Compound & Space group & Case & Theory & Remark & Result \\
\hline
monoclinic Fe$_{2}$Pt$_{2}$PdNi$_{2}$ intermetallic & #12 & - & PBEsol+SOC & - & net spin moment 1.1 Bohr magnetons per atom \\
orthorhombic IrRh$_{2}$Al$_{4}$ intermetallic & #65 & - & DFT (r2SCAN) & - & B$_{0}$ 184 GPa \\
rhombohedral barium uranium silver sulfide Ba$_{3}$UAgS$_{6}$ & #167 & - & LDA+U & doubtful & calculated largest E$_{g}$ near the Fermi energy 1.263 eV \\
monoclinic V$_{6}$W$_{5}$Mo intermetallic & #12 & Ta substituting for W ($\mathrm{Ta_{W}}$) (site 2 of 3), on 1 of 10 sublattice sites & DFT (r2SCAN) & - & substitution energy E$_{sub}$ 0.3 eV \\
Sc4AgCu2Ga & R-3m & (10-10) surface, 5.4 Å film & DFT (r2SCAN) & - & surface energy γ 1.5 J/m² \\
D023 MgAg$_{3}$ & #139 & - & DFT (r2SCAN) & - & lattice parameter a 4.140 Å; c lattice constant 16.27 Å; theoretical density 8.287 g/cc; average nearest-neighbor distance ⟨d$_{NN}$⟩ 2.887 Å; shortest interatomic distance d$_{min}$ 2.886 Å \\
hexagonal Cu$_{7}$Zn$_{2}$ intermetallic & #189 & (10$\bar{1}$0) facet, 6.0 Å slab & hybrid DFT (HSE06) & - & calculated E$_{gap}$ 0.0 eV \\
Hf2TiSe6 & P-31m & sheet, 2 layers & optB86b-vdW & - & electron affinity 5.4 eV \\
trigonal lanthanum yttrium copper oxide LaYCu$_{2}$O$_{4}$ & #164 & (11$\bar{2}$0) facet, 3.7 Å slab & DFT (r2SCAN) & - & calculated E$_{gap}$ 2.7 eV \\
LaSn intermetallic & - & (001) surface slab, t ≈ 13 Å, outermost La atoms replaced with Ba & DFT-PBEsol & - & calculated E$_{gap}$ 0.0 eV \\
Li4IrO5 & I4/m & (100) surface, 9.9 Å film & DFT-PBEsol & doubtful: the cell's symmetry or starting geometry may have kept it from a lower structure & surface energy γ 1.8 J/m² \\
tetragonal magnesium yttrium tin nitride Mg$_{2}$YSnN & #123 & neutral antisite Mg on the Y sublattice ($\mathrm{Mg_{Y}}$), simulation box of 30 atoms & r2SCAN+SOC & - & D(E) averaged from about 0.4 eV below to about 0.4 eV above E$_{F}$ 0.124 states/eV per atom \\